Calculated properties

Q: What does r2SCAN give for V12IrAl3 (space group Pmmm, #47)?
A: The average Bader volume per V atom is 12.6 Å3, the average Bader volume per Ir atom is 22.4 Å3 and the average Bader volume per Al atom is 14.6 Å3.